Q: What does HSE06 ΔSCF on r2SCAN+rVV10 geometries give for a C atom (in C8H11O2Si; bonded to H and 2 C; one of 5 alike) of the adsorbed product of the step O-H* + SiPh(OMe)3 → O-SiPh(OMe)2* + MeOH on am-SiO2 with a surface OH concentration of 4.1 per nm² (0.69 nm⁻² coverage) (remark: not checked against measurements; one small patch, and a learned potential made the glass; the surface is metastable, as it has a lower form; the product may have lower forms)?
A: The core-level C 1s binding-energy shift (relative to C bonded to H and 2 C in gaseous SiPh(OMe)3, 1.39 and 1.40 Å from its heavy neighbours) is -0.28 eV.